Computed values

bare Cu(111) slab, HfCl4 adsorbed on a full inhibitor layer of butanoic acid (bound by nPrCOOH → C4H7O2* + ½ H2; 6.1 per nm²), less one molecule per cell,, slab cell with a surface area of 1.48 nm² by rev-vdW-DF2//r2SCAN+rVV10 (remark: not checked against measurements; it binds more strongly between the inhibitors) → adsorption energy of the intact molecule, negative when bound -0.29 eV
a-HfO2 (6.7 OH/nm²), HfCl4 adsorbed on a full inhibitor layer of octylphosphonic acid (bound by OctPO3H2 + OH* → PC8H17O3* + H* + H2O; 5.0 per nm²), slab cell with a surface area of 1.19 nm² by ωB97M-V//r2SCAN+rVV10 (remark: not checked against measurements; one patch of a glass that a learned potential made; the reference layer relaxed to a lower form) → adsorption energy of the intact molecule, negative when bound -0.41 eV
bare W(110), bis(acetylacetonato)dioxomolybdenum adsorbed on a full inhibitor layer of butanethiol (bound by BuSH → C4H9S* + ½ H2; 6.1 per nm²), 1.48 nm² cell by optB88-vdW//r2SCAN+rVV10 (remark: not checked against measurements) → adsorption energy of the intact molecule, negative when bound -0.89 eV
clean TiN(100), tricarbonyl(trimethylenemethane)ruthenium adsorbed on a full inhibitor layer of acetone (bound by acetone → C3H5O* + ½ H2; 3.4 per nm²), slab cell with a surface area of 1.78 nm² by rev-vdW-DF2//r2SCAN+rVV10 (remark: not checked against measurements; its electronic state is in doubt) → adsorption energy of the intact molecule, negative when bound -0.40 eV